1. TiO2 (titanium dioxide) in Fm-3m, using the ZrO2 cell parameters: MS2 direction-averaged hole mass m_h (harmonic mean) 0.569 m0; vs lab value: unstrained TiO2 (anatase, I41/amd): hole mass 0.8 m_e